First-principles data

* F on O's site in amorphous InGaZnO4 (cooled at 3 K/ps), at an O site originally bonded to Ga at 1.89 Å, Ga at 1.89 Å, Ga at 1.92 Å: HSE06 (remark: a learned potential made the glass; not checked against measurements; one site in one model; includes a lasting rearrangement of the glass) Fermi level, counted upwards from the conduction band minimum, at which the ion takes two electrons and parts into a neutral O vacancy and a distant ion (charge +1) 0.95 eV